DFT results

Formula, Symmetry, Case, Theory, Remark, Surface energy [J/m2]
tetragonal V₄Fe₄Ir₅ (1 0 0) surface, I4/m, 4.7 Å slab, PBEsol, doubtful, 3.42
hexagonal TaCo₃ (0001) surface, P6₃/mmc, 8.2 Å slab, HSE03, doubtful: it includes the strain energy of another functional's geometry, 0.98
Ir3Cu2, R-3m, "(10-11) surface, 6.9 Å film", r2SCAN, -, 2.55
Co2Si3, P-3m1, "(0001) surface, 9.3 Å film", PBEsol+SOC, doubtful: it includes the strain energy of another functional's geometry, 1.77
orthorhombic K₂TiF₅ (1 0 0) surface, Immm, 9.9 Å slab, SevenNet-0 (machine-learned potential), -, 0.39
tetragonal WRhNi₆ (1 0 0) surface, I4/mmm, 3.6 Å slab, r²SCAN+SOC, doubtful: it includes the strain energy of another functional's geometry, 2.51
rhombohedral CdZn₂S₃ (11-20) surface, R3m, 3.9 Å slab, PET-OMAD-S (machine-learned potential), -, 0.35
cubic RaO (1 1 0) surface, Fm-3m, 10.0 Å slab, r2SCAN, -, 0.82
tetragonal GaAl₄N₂P₃ (1 0 0) surface, I-4m2, 7.2 Å slab, r2SCAN, -, 0.91
Ir3Si, I4/mcm, "(101) surface, 4.4 Å film", SevenNet-l3i5 (machine-learned potential), -, 2.09
Ti4MoBi, C2/m, "(110) surface, 12.9 Å film", PBEsol, -, 1.74
hexagonal MoNi₅ (10-10) surface, P-62m, 3.8 Å slab, EAM (force field), -, 1.85
Y2AuSi2, P4/mbm, "(100) surface, 6.8 Å film", PET-OMAD-S (machine-learned potential), -, 1.33
tetragonal LuPO₄ (0 0 1) surface, I4₁/a, 8.2 Å slab, WC, doubtful: it includes the strain energy of another functional's geometry, 0.93
orthorhombic CdSe (1 0 0) surface, Pmmn, 6.5 Å slab, PBEsol, -, 0.33
tetragonal ScNi₂Zn (1 1 0) surface, P4/mmm, 8.8 Å slab, PBEsol, -, 1.35
tetragonal Ta₂Co₂AlSb (1 1 0) surface, I-42d, 6.1 Å slab, SevenNet-l3i5 (machine-learned potential), -, 1.71
Li2SrSnSe4, I-42m, "(100) surface, 3.5 Å film", r2SCAN, -, 0.38
orthorhombic Rb₂TeSe₂ (1 1 0) surface, Cmc2₁, 6.3 Å slab, MACE-MPA-0+D3(BJ) (machine-learned potential), -, 0.32
monoclinic NbWGe₂Si₂ (1 0 0) surface, C2/m, 16.3 Å slab, PBEsol, -, 1.96
Pt2PdIn4, R-3m, "(10-11) surface, 7.2 Å film", PET-OMAD-S (machine-learned potential), -, 0.81
tetragonal LaMnSi (1 0 0) surface, P4/nmm, 8.0 Å slab, MACE-MPA-0 (machine-learned potential), -, 0.84
avogadrite (KBF₄), -, "(1 0 0)-oriented surface, 4.3 Å slab", rev-vdW-DF2, doubtful: it includes the strain energy of another functional's geometry, 0.23
BaMnP2S8, P-3, "(10-10) surface, 10.0 Å film", PBEsol, -, 0.51